Computed values

r2SCAN+D4 predicts that GaZr2 (I4/mcm) has a net spin moment of 0.0 Bohr magnetons per atom.

HSE06+D3 gives CrB-type SiY an average volume per atom of 21 A^3/atom.